Computed values

crystal; symmetry; system; functional; electronic density of states near the Fermi level (within about 0.2 eV) [states/eV per atom]; spin polarisation in the vicinity of the Fermi level [%]; maximum atom-resolved spin moment [μ_B]
IrCo(001) surface; I41/amd, no. 141; 9.3 Å thick; r2SCAN; 1.081; -19.64; 2.018